DFT results

crystal	symmetry	theory	result
film of cubic SrS (100) on cubic Cu2O (111)	-	r2SCAN+rVV10 with HSE06 band edges	VBO (SrS relative to Cu2O) -1.07 eV; CBO (SrS relative to Cu2O) 0.398 eV
CaMoN3	C2/m	DFT-r2SCAN	crystal density 4.23 g/cm^3; energy relative to competing phases 115 meV atom⁻¹; cohesion energy 5.17 eV/atom